Calculated properties

We ran r2SCAN+rVV10 on the HfSi(110) [Pnma]/Ga2AsP(001) [P-4m2] [zincblende (100)] interface and found that its d_min (film–substrate) is 2.25 Å and its interface dipole barrier is -0.38 eV.
We ran r2SCAN+rVV10 on Fm-3m ThN(100) on Pnma P2O5(100) and found that its d_min (film–substrate) is 2.42 Å and its interface dipole barrier is -2.83 eV.